C4H5BrClN3 [#2], at a pressure of 1.5 GPa by rVV10 (remark: doubtful) -> orientationally averaged effective hole mass (harmonic average) 1.431 mₑ